DFT results

LDA predicts that a (001) slab of europium monotelluride (Fm-3m, cubic) (slab thickness = 6.4 Å) has a net magnetic moment of 3.49 μB/atom. r2SCAN+rVV10 gives Ru2CoNi (Pmmm, orthorhombic) (remark: doubtful) a net magnetic moment of 0.43 μB/atom. WC predicts that a (010) surface slab of CoFe (slab thickness ca. 12 Å, Miller indices {110} referred to the underlying cubic lattice) has a net magnetic moment of 2.17 μB/atom. AM05 gives Ruddlesden-Popper Sr2MnO4 (remark: not the ground state) a net magnetic moment of 0.43 μB/atom. GGA-PBEsol gives a (001) surface slab of cobalt metal (roughly 9 angstroms thick) a net magnetic moment of 1.70 μB/atom. GGA-PBE gives MnFeNi2 (P4/mmm, tetragonal) a net magnetic moment of 1.88 μB/atom. LDA gives Fe3Ge2 (P-6m2, hexagonal) a net magnetic moment of 1.14 μB/atom. When Fe1.5Ge (alloy, Ni2In type, P63/mmc) is measured, the saturation moment per atom is 0.84 μB. GGA-PBE predicts that a (100) slab of IrCo6 (C2/m, monoclinic) (slab thickness = 4.1 Å) has a net magnetic moment of 1.55 μB/atom. PBE0 gives Mn2VPO7 (Cm, monoclinic) a net magnetic moment of 0.91 μB/atom. LDA predicts that a two-dimensional (2D) nanosheet of rhombohedral chromic bromide (2-layer) has a net magnetic moment of 0.75 μB/atom. optB88-vdW predicts that Co5Os (R32) has a net magnetic moment of 0.74 μB/atom. GGA-PBEsol gives a (111) slab of L12 Fe3Ga (Pm-3m, cubic) (slab thickness = 6.2 Å) a net magnetic moment of 1.72 μB/atom. GGA-PBE predicts that a (110) slab of Co2PtAl (Pmmm, orthorhombic) (slab thickness = 6.4 Å) has a net magnetic moment of 0.77 μB/atom. GGA-PBEsol gives PtNi6 (C2/m, monoclinic) a net magnetic moment of 0.57 μB/atom. GGA-PBEsol gives a (110) slab of CoNiCu2 (Pmmm, orthorhombic) (slab thickness = 6.1 Å) a net magnetic moment of 0.54 μB/atom. r²SCAN predicts that a two-dimensional (2D) nanosheet of CdI2-type iron dibromide (2-layer) has a net magnetic moment of 1.33 μB/atom.